Computed values

Q: What does RPBE give for PbCdHgZn3Se6 (Cm) (remark: doubtful: it includes the strain energy of another functional's geometry)?
A: The energy of mixing from PbCd2Zn3Se6 and PbHg2Zn3Se6 in the Cm structure is 6.185 meV/atom.